Computed values

With r2SCAN+D4, we obtain for SeICl₃ (I4̄3m) a magnetization M of 0.00 μ_B/atom.
With DFT (r2SCAN), we obtain for CdTa₂O₆ (P3̄1m) a volume per atom of 12.8 Å^3/atom.